Simulation summary

the reaction OC(O)CC(O)O* → CC(O)O* + CO2* on Pt(111) / rev-vdW-DF2 (remark: this method missed its lab check) / forward activation barrier from the adsorbed reactant: 0.75 eV
uncoated RuAl(110) substrate, ordered monolayer of the carboxylic acid C19H38O2 (R-COOH → RCOO* + ½ H2, R = octadecyl), Γ = 3.99 molecules nm⁻², 1/cell / rev-vdW-DF2 (remark: this kind of calculation missed its lab check; r2SCAN+rVV10's magnetism here may be an artefact; such tilts were far too large) / chain tilt θ_t away from the perpendicular to the surface: 46 °
tungstenite (tungsten disulfide) (P6_3/mmc), C_S defect, 2H polytype, at the measured lattice, charge -1, C3v symmetry, local vibrational mode: the 2nd highest of 2 / DFT-r2SCAN / harmonic wavenumber ν̃: 621 1/cm / harmonic vibrational wavenumber after ¹²C → ¹³C isotopic substitution of the defect's C: 598 1/cm
cubic carbon (Fd-3m), (V_C–Al_C) defect complex, N↑ − N↓ equivalent to 2 μB at q = -1 and 1 μB at q = -2 / DFT-HSE06 (remark: such energies were too low in their lab check) / vertical photoluminescence energy for electron capture at charge -1: 2.39 eV / vertical photoionisation energy for electron release from charge state -2: 2.51 eV / photon energy of vertical emission on hole capture at charge -2, if radiative: 2.78 eV / vertical photoionization energy for hole emission from charge state -1: 2.90 eV